Simulation summary

crystal  symmetry  system  functional  remark  result
beta-Si3N4  P63/m  Si on N's site next to a vacancy of N, on the N site with 3 Si neighbours at a mean 1.73 Å and the N site with 3 Si neighbours at a mean 1.74 Å, net spin 1 μB at charge +1 and 0 μB at charge 0, in a metastable form at charge 0  r2SCAN  such energies were too low in their lab check  vertical emission energy for recombination of a conduction band electron with the defect in charge state +1 2.61 eV; vertical defect-to-conduction-band transition energy, initial charge 0 4.41 eV; vertical optical emission energy, defect to valence band, charge 0 before capture 0.58 eV; Franck-Condon photoionization energy for hole release from charge +1 2.38 eV
IGZO (InGaZnO₄)  No. 10  Hᵢ-Zn_{Ga}, Ga and Zn ordered in rows, charge 0, Cs symmetry, local vibrational mode: the 3rd highest of 3, a bend or wag of H across its bond to O  r2SCAN  -  harmonic vibrational frequency 809 1/cm; ω_harm (¹⁶O→¹⁸O, one O at 0.97 Å from defect H) 808 1/cm